| Compound | System | Method | Remark | ΔBE(Ga 2p) relative to the Ga mean in the defect-free film [eV] |
|---|---|---|---|---|
| amorphous InGaZnO$_4$ quenched at 3 K/ps | Ga atom (neighbours O at 1.79, 1.80 and 1.85 Å; H at 1.68 Å; nearest metal Zn at 2.96 Å; 1.64 Å from the defect) at an O vacancy holding one H (charge +1; as H on metal; the missing O was bonded to 2 In, 1 Ga and 1 Zn; nearest metals Ga at 1.6 Å, Zn at 2.0 Å, In at 2.2 Å, In at 2.6 Å and Zn at 3.3 Å) | LAK ΔSCF on r²SCAN geometries | not checked against measurements; a learned potential made the glass; without the cell's charged background, about 0.2 eV higher per unit of positive charge | 0.35 |